Computed values

PBE+D3(BJ) run on orthorhombic Si2N2O (No. 36), +1% biaxial strain in (001), no Poisson relaxation finished: hole effective mass (harmonic mean over directions) = 2.086 mₑ
rSCAN run on tetragonal GaAl2P3 (No. 119), +2% biaxial strain in (100), no Poisson relaxation finished: hole effective mass (harmonic mean over directions) = 0.319 mₑ, elastic strain energy = 10.68 meV atom⁻¹, mean in-plane normal stress in the tension-positive convention = 4.110 GPa
DFT-LDA run on Bi2Se3 (Pnma), -1.5% biaxial strain in the (010) plane finished: hole effective mass (harmonic mean over directions) = 0.324 mₑ, elastic strain energy = 2.381 meV atom⁻¹, mean in-plane normal stress in the tension-positive convention = -0.960 GPa; vs experimental value: Bi2Se3 (R-3m): hole mass 0.25 m_e (1e+19 carriers per cm³, density-of-states, p-type, approximate)
PBE+D3(BJ) run on GaB3N3P (P3m1) (remark: doubtful: the gap is so narrow that the bands may be inverted) finished: hole effective mass (harmonic mean over directions) = 0.484 mₑ
GGA-PBEsol run on La2FeAlO6 (R-3), +2.4% uniaxial strain along [1-100], other dimensions held (remark: doubtful) finished: hole effective mass (harmonic mean over directions) = 2.041 mₑ
PW91 run on cubic CSiO4 (No. 216) (remark: doubtful) finished: hole effective mass (harmonic mean over directions) = 1.457 mₑ
r²SCAN+D3(BJ) run on α-BeI2 (Ibam) (remark: doubtful) finished: hole effective mass (harmonic mean over directions) = 0.741 mₑ
PBEsol+D3(BJ) run on orthorhombic AlB3N4 (No. 44), under 4 GPa pressure (remark: doubtful) finished: hole effective mass (harmonic mean over directions) = 1.118 mₑ